Ba3Cr(BO3)3 (R-3) was studied in DFT-HSE06, where its theoretical E_g^dir equals 4.73 eV.

Cu2Mn3Ti(PO4)6 (P1) was studied in DFT-HSE06, where its theoretical E_g^dir equals 2.20 eV.

TlAg2GaSe4 (I-4) was studied in r2SCAN+rVV10, where its theoretical E_g^dir equals 0.10 eV and its theoretical SOC-corrected band gap equals 0.06 eV.

Within DFT-HSE06, Cs2ReCl5F (I4mm) is found to have a theoretical E_g^dir of 3.10 eV.